{"formula": "a single Mo adatom on Mo(110) under 3% of biaxial compression", "xc": "transition-state theory on PBEsol with r2SCAN+rVV10's prefactor", "remark": "not checked against measurements", "Γ_hop per path in the easiest direction at 25 °C [s⁻¹]": 190, "Γ_hop per path in the easiest direction at 100 °C [s⁻¹]": 20000, "Γ_hop per path in the easiest direction at 250 °C [s⁻¹]": 4e+06, "Γ_hop per path in the easiest direction at 400 °C [s⁻¹]": 7.5e+07}
{"formula": "single Cu adatom on W(1 ML, pseudomorphic)/Ru(0001)", "xc": "transition-state theory on RPBE with r2SCAN+rVV10's prefactor", "remark": "not checked against measurements; the added element's arrangement is assumed; only a scale, as the barrier is under 3 kT", "Γ_hop per path in the easiest direction at 100 °C [s⁻¹]": 1.1e+11, "Γ_hop per path in the easiest direction at 250 °C [s⁻¹]": 2.5e+11, "Γ_hop per path in the easiest direction at 400 °C [s⁻¹]": 3.9e+11}
{"formula": "Rh self-adatom on Rh(111) in the presence of 0.25 ML I", "xc": "transition-state theory on PBEsol", "remark": "not checked against measurements; the added element's arrangement is assumed; the prefactor is assumed, and may be tenfold off", "Γ_hop per path in the easiest direction at 25 °C [s⁻¹]": 1.3e+09, "Γ_hop per path in the easiest direction at 100 °C [s⁻¹]": 8.8e+09, "Γ_hop per path in the easiest direction at 250 °C [s⁻¹]": 8.7e+10, "Γ_hop per path in the easiest direction at 400 °C [s⁻¹]": 3.3e+11}
{"formula": "Cu self-adatom on Cu(111) in the presence of 0.25 ML O", "xc": "transition-state theory on RPBE with r2SCAN+rVV10's prefactor", "remark": "not checked against measurements; the added element's arrangement is assumed", "Γ_hop per path in the easiest direction at 25 °C [s⁻¹]": 0.45, "Γ_hop per path in the easiest direction at 100 °C [s⁻¹]": 210, "Γ_hop per path in the easiest direction at 250 °C [s⁻¹]": 230000, "Γ_hop per path in the easiest direction at 400 °C [s⁻¹]": 1.1e+07}
{"formula": "single Ir atom adsorbed on a pseudomorphic Cu single layer on Ir(111)", "xc": "transition-state theory on r2SCAN+rVV10", "remark": "not checked against measurements; the added element's arrangement is assumed; only a scale, as the barrier is under 3 kT", "Γ_hop per path in the easiest direction at 400 °C [s⁻¹]": 1.8e+11}
{"formula": "single Mo adatom on W(110) with both in-plane lattice constants reduced by 1.5%", "xc": "transition-state theory on PBEsol with r2SCAN+rVV10's prefactor", "remark": "not checked against measurements", "Γ_hop per path in the easiest direction at 25 °C [s⁻¹]": 0.063, "Γ_hop per path in the easiest direction at 100 °C [s⁻¹]": 32, "Γ_hop per path in the easiest direction at 250 °C [s⁻¹]": 40000, "Γ_hop per path in the easiest direction at 400 °C [s⁻¹]": 2.1e+06}
{"formula": "single platinum adatom on bare TiN(111) ending in Ti", "xc": "transition-state theory on r2SCAN+rVV10 with rev-vdW-DF2's prefactor", "remark": "this method missed its lab check on barriers; the program warned about an electronic state; the slab's magnetism may be an artefact", "Γ_hop per path in the easiest direction at 25 °C [s⁻¹]": 3.7e+07, "Γ_hop per path in the easiest direction at 100 °C [s⁻¹]": 3.1e+08, "Γ_hop per path in the easiest direction at 250 °C [s⁻¹]": 3.5e+09, "Γ_hop per path in the easiest direction at 400 °C [s⁻¹]": 1.3e+10}
{"formula": "isolated Ni adatom on Cl-terminated Si(100)-(2×1) (one Cl per dimer atom)", "xc": "transition-state theory on r2SCAN+rVV10", "remark": "this method missed its lab check on barriers; it lies within the top layers, so is no ordinary adatom", "Γ_hop per path in the easiest direction at 25 °C [s⁻¹]": 1.3e-10, "Γ_hop per path in the easiest direction at 100 °C [s⁻¹]": 5.2e-06, "Γ_hop per path in the easiest direction at 250 °C [s⁻¹]": 0.90, "Γ_hop per path in the easiest direction at 400 °C [s⁻¹]": 730}